Computed values

We ran r2SCAN on the Nb-Pt-Zn compound NbPt$_6$Zn (P4/mmm) and found that its closest Nb–Pt contact distance is 2.76 Å, its nearest-neighbour spacing d(Pt–Pt) is 2.76 Å and its closest Pt–Zn contact distance is 2.78 Å.
When La2Ag3ZnAl4 (P-4m2) is calculated with r2SCAN, the atomic volume is 21.1 Å^3/atom.
We ran r²SCAN+rVV10 on NH4SbF6 (C2/c) and found that its energy above the convex hull is 0.0 meV atom⁻¹, its cohesive energy (E$_{coh}$) is 3.68 eV atom⁻¹, its crystal density is 3.46 g/cc and its SOC-corrected formation energy is -1.822 eV atom⁻¹.
We ran r²SCAN+rVV10 on C$_{18}$H$_{32}$O$_{22}$Y$_2$ (P$\bar{1}$) and found that its elastic modulus c$_{45}$ is -5.6 GPa, its elastic modulus c$_{46}$ is -3.3 GPa and its elastic modulus c$_{56}$ is 6.0 GPa.
When the Zr-Ir-Au-Al compound Zr$_3$Ir$_2$AuAl$_3$ (P$\bar{6}$2m) is calculated with r2SCAN, the Bader volume averaged over Zr sites is 13.7 Å³, the Bader volume averaged over Ir sites is 30.1 Å³, the Bader volume averaged over Au sites is 31.2 Å³ and the Bader volume averaged over Al sites is 9.1 Å³.
We ran r2SCAN on lanthanum iridium oxide (LaIr$_2$O$_6$) (P$\bar{3}$1m) and found that its average La Bader charge is 2.28 e, its average Ir Bader charge is 1.91 e and its average O Bader charge is -1.02 e.
When monoclinic TlGaS$_2$ is calculated with r²SCAN+rVV10, the atomic volume is 24.6 Å^3/atom.
We ran r²SCAN+rVV10 on barium selenide (BaSe$_2$) (C2/m) and found that its Bader volume averaged over Ba sites is 27.6 Å³ and its Bader volume averaged over Se sites is 33.8 Å³.
When NaSr$_4$B$_3$N$_6$ (Im$\bar{3}$m) is calculated with HSE06, the theoretical E$_g$ is 3.11 eV.
When the Mo-Rh-Pt compound MoRh$_2$Pt$_6$ (P4$_2$/mnm) is calculated with r2SCAN, the Re(ε) at 633 nm is -28 and the ε″(633 nm) is 42.
We ran r2SCAN on BiScO3 (R3c) and found that its modulus of elasticity in shear is 42.5 GPa, its Young's modulus (Y) is 109 GPa, its Poisson's ratio ν is 0.28, its crystal density is 7.27 g/cc, its bulk modulus is 80.7 GPa and its universal anisotropy factor A$_U$ is 1.4.
When vanadium molybdenum sulfide (VMo$_2$S$_4$) (C2/m) is calculated with r2SCAN, the theoretical E$_g$ is 0.09 eV.
We ran r2SCAN on CrMnAs (F-43m) and found that its R at λ = 450 nm is 40 %, its R at λ = 550 nm is 39 %, its R at λ = 633 nm is 35 % and its R at λ = 650 nm is 34 %.
When zirconium tantalum boride (Zr$_2$TaB$_6$) (P6/mmm) is calculated with r2SCAN, the unscreened free-carrier plasma energy ħω_p is 6.85 eV, the ħω of the lowest plasmon is 21.67 eV, the −Re(ε)/Im(ε) at a wavelength of 633 nm is 0.04, the solar absorptance of an opaque sample is 39 %, the daylight transmittance of a 10 nm film is 30 % and the width of the hyperbolic region is 0.00 eV.
When vanadium iron silicide (VFeSi) (Pnma) is calculated with r2SCAN, the logarithmic volume derivative of the magnetic moment is 2.29 and the bulk modulus is 171 GPa.
When lithium lanthanum molybdenum oxide (LiLaMo$_2$O$_8$) (I$\bar{4}$) is calculated with r²SCAN shifted to the HSE06 gap, the real part of the refractive index at 589 nm with the electric field perpendicular to c is 2.15 and the n (E ∥ c, λ = 589 nm) is 2.09. Experimentally, LiLaMo2O8 (I41/a) has a refractive index of 2.05 (single crystal, approximate, 2% Nd-doped laser crystal, listed for 1.06 um emission).
We ran r2SCAN on Zn7Ga6 (R-3m) and found that its imaginary dielectric function ε$_2$ (interband only) at 0.5 eV is 212, its imaginary dielectric function ε$_2$ (interband only) at 0.75 eV is 160, its imaginary dielectric function ε$_2$ (interband only) at 1 eV is 115, its imaginary dielectric function ε$_2$ (interband only) at 1.25 eV is 85, its imaginary dielectric function ε$_2$ (interband only) at 1.5 eV is 49 and its imaginary dielectric function ε$_2$ (interband only) at 2 eV is 21.
We ran r2SCAN on cesium tantalum oxide (Cs$_8$Ta$_6$O$_{19}$) (I4/m) and found that its principal component of the electric field gradient at the cesium site is 14.7 ×10²¹ V/m², its cesium electric field gradient (EFG) asymmetry parameter is 0.82, its magnitude of C$_Q$(Cs) is 1.22 MHz and its highest Cs NQR frequency is 0.243 MHz.
When C$_8$H$_{11}$ClCoN$_3$O$_5$P (C2/m) is calculated with r²SCAN+rVV10, the closest O–H contact distance is 0.97 Å, the closest C–H contact distance is 1.08 Å, the closest C–N contact distance is 1.31 Å, the nearest-neighbour spacing d(C–C) is 1.39 Å, the closest P–O contact distance is 1.52 Å and the closest Co–O contact distance is 2.08 Å.
We ran r²SCAN+rVV10 on CH$_3$EuO$_7$S (P4$_3$) and found that its C 2p orbital occupancy per atom is 1.9, its occupied C 2p band centre relative to the VBM is -5.81 eV, its S 3p orbital occupancy per atom is 1.2, its occupied S 3p band centre relative to the VBM is -6.14 eV, its O 2p orbital occupancy per atom is 4.8 and its occupied O 2p band centre relative to the VBM is -3.00 eV.
When CrPSe$_4$ (C2/m) is calculated with r²SCAN+rVV10 shifted to the HSE06 gap, the long-wavelength index of refraction is 2.94, the high-frequency dielectric constant ε$_∞$ is 8.67, the refractive index n (λ = 589 nm) is 3.64, the Δn (long-wavelength limit) is 0.509, the birefringence at a wavelength of 589 nm is 1.041 and the direct absorption edge (α = 1 μm⁻¹) is 1.60 eV.
When lanthanum gold aluminum germanide (La$_2$Au$_3$Al$_4$Ge) (P$\bar{4}$m2) is calculated with r2SCAN, the N(E$_F$) is 0.34 per eV per atom.
We ran r2SCAN on the Sr-Al-Sn compound SrAlSn$_3$ (I4mm) and found that its imaginary dielectric function ε$_2$ (interband only) at 3 eV is 19 and its imaginary dielectric function ε$_2$ (interband only) at 5 eV is 4.7.
When BaNi2Ga (R-3m) is calculated with r2SCAN, the Ba 5p orbital occupancy per atom is 6.0, the barium 5p band centre (filled states only, Fermi level at zero) is -13.92 eV, the Ni 3d orbital occupancy per atom is 9.0, the nickel 3d band centre (filled states only, Fermi level at zero) is -1.75 eV, the Ga 4s orbital occupancy per atom is 1.4 and the gallium 4s band centre (filled states only, Fermi level at zero) is -6.93 eV.